First-principles data

With r²SCAN, we obtain for Mg2 O8 Se3 (P-1) a hole effective mass at 13° from [1−10] of 2.7 m_e, a hole effective mass at 15° from [101] of 16 m_e and a hole effective mass at 26° from [10−1] of 20 m_e.
With r²SCAN, we obtain for C2 Fe1 Y2 (C2/m) a rigidity modulus of 56.4 GPa, a Young's modulus (Y) of 142 GPa, a Poisson's ratio ν of 0.26, a crystallographic density Dx of 5.34 g/cm3, an incompressibility K of 98.7 GPa and a universal anisotropy index A^U of 1.0.
Calculations on Ag1 Au1 Ba1 Sr1 (Amm2) with r²SCAN yield an ωp of 3.78 eV, a root mean square (RMS) electron velocity on the Fermi surface of 5.11 ×10⁵ m/s, a ρ0λ product of 19.1 ×10⁻¹⁶ Ω m², a minimum plasma frequency of 3.02 eV, a max. plasma freq. of 4.44 eV and a resistivity–mean free path product along the best axis of 15.0 ×10⁻¹⁶ Ω m².
With r²SCAN, we obtain for Ir2 Ti3 Zn1 (P4/mmm) a D(EF) of 0.88 per eV per atom.
Calculations on As3 Ga5 Se3 (Pmm2) with r2SCAN+rVV10 shifted to the HSE06 gap yield a static index of refraction (electronic only) of 2.91, a high-frequency dielectric constant of 8.48, an optical constant n at 589 nm of 3.31, a long-wavelength birefringence of 0.027, a birefringence Δn at 589 nm of 0.086 and an energy at which direct absorption first reaches 1 per micrometre of 1.99 eV.
Calculations on Ag2 Al1 Au3 (Cmmm) with r²SCAN yield a bulk elastic modulus of 124 GPa.
With r²SCAN, we obtain for As1 P1 Pd2 Sr1 (I4/mmm) (remark: metallic, and in good metals electrons carry most of the heat) a Pugh's ductility index (B/G) of 2.67, a longitudinal speed of sound of 4.54 km s⁻¹, a transverse acoustic velocity of 2.27 km s⁻¹, an average elastic wave velocity vm of 2.54 km s⁻¹, a Debye temp. of 283 K and a theoretical minimum κL of 0.70 W/(m K).
Calculations on hexagonal CsNiF3 (P63/mmc) with r2SCAN+U yield an E_hull of 8 meV atom⁻¹ and a crystallographic density Dx of 4.69 g/cm3.